Formula  Space group  System  Theory  Calculated E$_{g}$ [eV]  measured
beta-molybdenum digermanide  I4/mmm  +0.8% [001] uniaxial strain  r2SCAN  0.0  unstrained MoGe2 (phase not stated): band gap 0 eV (metallic, no gap)